| Formula | Case | Method | q_B(reacting Hf, TS) [e] | q_B(reacting W, TS) [e] | q_B(reacting N, TS) [e] | q_B(reacting O, TS) [e] | q_B(reacting H, TS) [e] |
|---|---|---|---|---|---|---|---|
| m-HfO2(-111) surface with mixed hydroxylation, 2.3 bridging and 2.3 terminal OH per nm² | reaction O-W(NtBu)2(NMe2)* + H2O → O-W(NtBu)2(OH)* + HNMe2 (co-reactant's ligand exchange; following O-H* + W(NtBu)2(NMe2)2 → O-W(NtBu)2(NMe2)* + HNMe2; the grafted W is bonded to two O of the surface), lateral cell area of 1.31 nm² | r2SCAN+rVV10 | 2.71 | 2.68 | -1.22 | -1.24 | 0.62 |